Computed values

Q: What does HSE06 hybrid DFT give for Y2HfTiN2O4 [C2]?
A: The average volume per atom is 12.2 Å³/atom.

Q: What does DFT-LDA give for In4Se3S [R3m]?
A: The average volume per atom is 27.4 Å³/atom.

Task: estimate the DFT (PBEsol) result for LiSi2P3 [Imm2] (shear strain of +0.75% between the [001] and [100] directions).
Answer: ΔE vs. the undeformed cell 0.074 meV atom⁻¹ and stress in shear 0.221 GPa

Task: estimate the PET-OMat-S (machine-learned potential) result for BAl3P3Sb [Amm2].
Answer: formation energy per atom -0.32 eV atom⁻¹

Task: estimate the PET-MAD-S 1.6 (machine-learned potential) result for TiGe [Immm].
Answer: lowest ω_opt(Γ) (< 0 if imaginary) -103.1 1/cm

Q: What does r2SCAN+SOC give for Sc3Se2SF3 [R32]?
A: The computed direct band gap is 1.301 eV.

Task: estimate the M06-SX result for PdO2 [P6_3mc] (+1.5% (0001) biaxial strain).
Answer: computed VBM–CBM gap 2.99 eV

Task: estimate the r2SCAN meta-GGA result for InAlS2 [C2/c].
Answer: average volume per atom 24.8 Å³/atom